Computed values

crystal & space group & method & remark & alloy formation enthalpy from the Pmm2 parent compounds Cd2HgZnSe3S and Cd2HgZnTe3S [meV/atom] \\
\hline
Cd2HgZnTeSe2S & Pm, #6 & DFT (LDA) & doubtful: it includes the strain energy of another functional's geometry & 9.868 \\